Calculated properties

crystal	functional	remark	result
a single Cu adatom at a B step (with a triangular microfacet) of Os(0001)	transition-state theory on r2SCAN+rVV10	this method missed its lab check on barriers; only a scale, as the barrier is under 3 kT	terrace site-to-site jump frequency per path at 400 °C 1.2e+11 s⁻¹
single Cr adatom at a type-A step edge (square microfacet) of Ag(111)	transition-state theory on PBEsol with r2SCAN+rVV10's prefactor	the same calculation in r2SCAN+rVV10 missed its lab check on barriers; only a scale, as the barrier is under 3 kT	terrace site-to-site jump frequency per path at 25 °C 1.8e+11 s⁻¹; terrace site-to-site jump frequency per path at 100 °C 2.7e+11 s⁻¹; terrace site-to-site jump frequency per path at 250 °C 4.5e+11 s⁻¹; terrace site-to-site jump frequency per path at 400 °C 5.9e+11 s⁻¹
single Bi adatom at a close-packed step on the Al(100) surface	transition-state theory on RPBE with r2SCAN+rVV10's prefactor	the same calculation in r2SCAN+rVV10 missed its lab check on barriers	terrace site-to-site jump frequency per path at 25 °C 1100 s⁻¹; terrace site-to-site jump frequency per path at 100 °C 72000 s⁻¹; terrace site-to-site jump frequency per path at 250 °C 8.8e+06 s⁻¹; terrace site-to-site jump frequency per path at 400 °C 1.3e+08 s⁻¹
isolated Ag adatom at the B-type step (triangular microfacet) on Pd(111)	transition-state theory on PBEsol	the same calculation in r2SCAN+rVV10 missed its lab check on barriers; the program warned about an electronic state	terrace site-to-site jump frequency per path at 25 °C 5.1e+10 s⁻¹
a single Ni adatom at an A step (with a square microfacet) of Au(111)	transition-state theory on PBEsol with r2SCAN+rVV10's prefactor	the same calculation in r2SCAN+rVV10 missed its lab check on barriers; only a scale, as the barrier is under 3 kT	terrace site-to-site jump frequency per path at 400 °C 1.1e+11 s⁻¹
isolated Mg adatom at the B-type step (triangular microfacet) on Rh(111)	transition-state theory on PBEsol	the same calculation in r2SCAN+rVV10 missed its lab check on barriers	terrace site-to-site jump frequency per path at 25 °C 9.9e+10 s⁻¹
isolated Pt adatom at the B-type step (triangular microfacet) on Zn(0001)	transition-state theory on RPBE	the same calculation in r2SCAN+rVV10 missed its lab check on barriers; the prefactor is assumed, and may be tenfold off; only a scale, as the barrier is under 3 kT	terrace site-to-site jump frequency per path at 25 °C 5.7e+12 s⁻¹; terrace site-to-site jump frequency per path at 100 °C 7.3e+12 s⁻¹; terrace site-to-site jump frequency per path at 250 °C 1e+13 s⁻¹; terrace site-to-site jump frequency per path at 400 °C 1.4e+13 s⁻¹